Computed values

optB86b-vdW run on Ta2Sn2O7 [Fd-3m] finished: calculated band gap = 1.51 eV
vdW-DF3-opt2 run on Li2B4O7 [I41cd] finished: calculated band gap = 5.95 eV; vs expt.: optical gap = 7.3 eV (absorption edge)